| formula | symmetry | case | functional | remark | result |
|---|---|---|---|---|---|
| Pt5SbSr | #2 | neutral antisite Pt on the Sb sublattice, 42 atoms per supercell | r²SCAN-L | - | density of states within about 0.4 eV of the Fermi level 0.741 states/eV per atom |
| HfS2 | #166 | two-dimensional crystal, 2-layer slab | r²SCAN+D3(BJ) | - | electron affinity 5.18 eV |
| AsBi2Se | #166 | - | DFT-r2SCAN | - | density of states within about 0.4 eV of the Fermi level 0.517 states/eV per atom |
| AsMnS4 | #12 | two-dimensional crystal, 2-layer slab | HSEsol | - | density of states within about 0.2 eV of the Fermi level 0.138 states/eV per atom; spin polarisation near the Fermi level -15.19 %; largest spin moment on one atom 3.143 μB |
| Cu2CdSiS4 | I-42m | (100) surface, 10.8 Å film | DFT-HSE06 | - | surface energy 0.81 J/m2 |
| Ag4Sn3Sr2Zn | #21 | - | DFT-r2SCAN | - | density of states within about 0.4 eV of the Fermi level 0.423 states/eV per atom |
| trirutile O6Ta2V | - | Hf incorporated on the vanadium sublattice, substitution level 1/4 | DFT-r2SCAN | not the ground state | computed gap between filled and empty levels 0.000 eV |
| LaAu2Zn2 | I4/mmm | (100) surface, 4.1 Å film | DFT-r2SCAN | - | mean distance to the nearest neighbour 2.704 Å; distance between the film's outermost nuclei 2.355 Å; shortest distance between two atoms 2.624 Å |
| Cd2Mg2Se3Te | #8 | neutral Cd vacancy (next to 2 Se and 2 Te), 32-atom cell, chemical potentials of the pure elements | DFT-PBEsol | - | defect formation energy 2.67 eV |
| TaW3 | #123 | Zr incorporated on the Ta sublattice, substitution level 1/8 | DFT-HSE06 | - | substitution energy 1.07 eV |
| NaTl2MnCl6 | I4/m | Cd substituting for Na, 1 in 5 | DFT-r2SCAN | - | net spin moment of the cell 21 μB; largest spin moment on one atom 3.951 μB |
| PbSe4Tl2Zr | #15 | - | DFT-HSE06 | - | computed widest gap near the Fermi level 1.181 eV; computed gap between filled and empty levels 1.181 eV |
| B4Ca2CoRu3 | #115 | - | DFT-r2SCAN | - | lattice constant a 3.892 Å; lattice constant c 9.792 Å |
| S2SeSiY4 | #10 | N incorporated on the S sublattice (site 1 of 2), 12.5% N-doped | DFT-HSE06 | - | density of states within about 0.4 eV of the Fermi level 0.259 states/eV per atom |
| Ca3CoIn3Sn2 | #189 | Cd incorporated on the Sn sublattice, substitution level 1/6 | vdW-DF-cx | doubtful: it includes the strain energy of another functional's geometry | substitution energy 0.48 eV |
| Co6Ir | #187 | - | DFT (LDA) | - | density of states within about 0.4 eV of the Fermi level 1.099 states/eV per atom; spin polarisation near the Fermi level -27.77 %; largest spin moment on one atom 1.680 μB |
| Nb2SbTi | #131 | neutral antisite Ti on the Nb sublattice, 32 atoms per supercell | HSE12 | - | density of states within about 0.4 eV of the Fermi level 0.748 states/eV per atom |
| CoFeMnNi2Pd2Pt5 | #6 | - | DFT-PBEsol | - | computed band gap 0.00 eV |
| AlFe5Si4 | #123 | - | MACE-MPA-0 (machine-learned potential) | - | elastic constant C44 154.2 GPa; Poisson's ratio (Hill average) 0.285; longitudinal speed of sound in a polycrystal 8.571 km/s; transverse speed of sound in a polycrystal 4.703 km/s; elastic Debye temperature 714.2 K |
| hexagonal H3O3Y | - | (0001) slab, film thickness 8.7 Å | DFT-PBEsol | - | electron affinity 1.54 eV |
| cubic CTa | - | neutral interstitial O, carbon-rich, 32 atoms/cell | DFT-PBEsol | doubtful | defect formation energy 2.19 eV |
| IrLi5O4 | #12 | neutral Li vacancy (site 2 of 3), 30 atoms per supercell | DFT-PBEsol | doubtful | mean outward shift of the defect site's first shell of neighbours 0.101 Å; largest shift of a host atom 0.115 Å |
| AlCd2In3O8 | #166 | Pb incorporated on the In sublattice, substitution level 1/6 | DFT-r2SCAN | - | lattice constant a 6.481 Å; lattice constant c 15.36 Å; mean distance from the doped site to its 6 nearest neighbours 2.272 Å; change in volume per atom 2.087 % |
| NpO2 | #225 | Ta incorporated on the Np sublattice, substitution level 1/8 | B3PW91 | - | net spin moment of the cell 22 μB; largest spin moment on one atom 3.273 μB |
| Ba2SnTe3 | C2/c | - | WC | doubtful | hole mass (harmonic mean over directions) 1.306 m_e |
| Br5Na3Rb2 | #12 | (010) slab, film thickness 8.9 Å | HSE12s | - | electron affinity 1.78 eV |
| Pd2Ge | P31m | Pb substituting for Ge (site 1 of 2), 1 in 9 | DFT-r2SCAN | - | density of states within about 0.4 eV of the Fermi level 0.231 states/eV per atom |
| As2BGa2Sb | #44 | (100) slab, film thickness 9.7 Å | DFT-r2SCAN | - | electron affinity 4.21 eV |
| HfSc5Zn6 | #65 | - | DFT-PBEsol | - | elastic Debye temperature 357.8 K |
| TaNb4 | I4/m | (001) surface, 9.8 Å film | PET-MAD-S 1.6 (machine-learned potential) | - | surface energy 2.56 J/m2 |
| Au3NiPd2Sn6 | #12 | (100) slab, film thickness 10.8 Å | DFT-r2SCAN | - | surface energy 0.82 J/m2 |
| AgCd2GaO4 | #121 | (100) slab, film thickness 7.7 Å | r²SCAN+D3(BJ) | - | electron affinity 6.07 eV |